Crystal  Symmetry  Case  Theory  Remark  Result
TiPdNiAl  P-6m2  -1% biaxial strain in the (10-10) plane  PBEsol  doubtful: the differences between the cells may be largely numerical noise or rounding  DOS within ~0.2 eV of E_F 0.721 states/eV per atom
cubic LaPd₃B  Pm3̄m, No. 221  -  EV93  -  DOS within ~0.2 eV of E_F 0.862 states/eV per atom
hexagonal VSe  P6₃/mmc, No. 194  -  PBEsol+DMFT  not the ground state  largest lasting magnetic moment of any d shell in the paramagnetic regime 2.949 μ_B; maximum instantaneous local moment of a d shell 3.099 μ_B
cubic BaSrHf₂O₆  Fm3̄m, No. 225  -  SevenNet-l3i5 (machine-learned potential)  without LO-TO splitting  highest-frequency Γ mode without LO–TO splitting 812 cm^-1
trigonal Zr₂Pt₃S₅Se₅  P3m1, No. 156  -  LDA  doubtful: it includes the strain energy of another functional's geometry  formation energy from the elements -0.91 eV atom⁻¹
BaTaNO2  Imma  -  r2SCAN  -  conduction-band effective mass 0.35 m0
monoclinic Nb₂MoSiGe₅  C2, No. 5  -  PBEsol  -  Θ_D (elastic) 519.9 K
orthorhombic Mg₂WO₅  Cmcm, No. 63  -  PET-OMat-S (machine-learned potential)  -  average volume per atom 12.6 Å³/atom